monoclinic Ba4Au3 (space group No. 12) by r²SCAN+SOC → average DOS within approximately ±0.4 eV of the Fermi level 0.721 states/eV per atom
TiRh2Al8 (space group Immm) by HSE → average DOS within approximately ±0.4 eV of the Fermi level 0.256 states/eV per atom
monoclinic TiSnPt2Se8 (space group No. 12), Pt_Se^0 (site 3 of 4), 24-atom host supercell by HSE → average DOS within approximately ±0.4 eV of the Fermi level 0.190 states/eV per atom
hexagonal Sc6Sb2P (space group No. 189), V_Sb^0, 27-atom host supercell by HSEsol (remark: doubtful: the average over energy may be far from the value at the Fermi level itself, and can even change the other way) → average DOS within approximately ±0.4 eV of the Fermi level 0.722 states/eV per atom
tetragonal CaLa6Te8 (space group No. 139), Ca_La^0, 30-atom host supercell by HSE (remark: doubtful) → average DOS within approximately ±0.4 eV of the Fermi level 0.321 states/eV per atom
monoclinic Ti4CuBi2 (space group No. 15) by LDA → average DOS within approximately ±0.4 eV of the Fermi level 1.283 states/eV per atom
hexagonal Ta4AuC2As (space group No. 187) by HSE → average DOS within approximately ±0.4 eV of the Fermi level 0.292 states/eV per atom
tetragonal Ba2AuAg3Sn4 (space group No. 115) by HSEsol → average DOS within approximately ±0.4 eV of the Fermi level 0.403 states/eV per atom
Cr3Si-type Ti3Pt, Si_Pt, 1 in every 8 substituted by r²SCAN+D3(BJ) → average DOS within approximately ±0.4 eV of the Fermi level 1.086 states/eV per atom
trigonal Sn6Ge5Si (space group No. 156), Ga_Sn (site 4 of 6), 1 in every 24 substituted by BEEF-vdW (remark: doubtful: the average over energy may be far from the value at the Fermi level itself, and can even change the other way) → average DOS within approximately ±0.4 eV of the Fermi level 0.147 states/eV per atom
tetragonal RbF2 (space group No. 139), Ba_Rb, 1 in every 8 substituted by HISS → average DOS within approximately ±0.4 eV of the Fermi level 0.789 states/eV per atom
tetragonal Cr2Co (space group No. 139), V_Co^0, 27-atom host supercell by LDA → average DOS within approximately ±0.4 eV of the Fermi level 1.071 states/eV per atom
monoclinic Mg2ZrRh (space group No. 12), Rh_Mg^0 (12-fold site), 32-atom host supercell by r²SCAN → average DOS within approximately ±0.4 eV of the Fermi level 0.548 states/eV per atom
Sc7P3 (space group P63mc), W substituting for Sc (site 1 of 3), 1 in 28 by r²SCAN+SOC → average DOS within approximately ±0.4 eV of the Fermi level 0.795 states/eV per atom
tetragonal Sr4SbP2 (space group No. 122), P_Sb^0, 28-atom host supercell by rMS-RPBEl → average DOS within approximately ±0.4 eV of the Fermi level 0.768 states/eV per atom
rhombohedral Y8As4P3S (space group No. 166), As_P^0, 32-atom host supercell by r²SCAN → average DOS within approximately ±0.4 eV of the Fermi level 0.161 states/eV per atom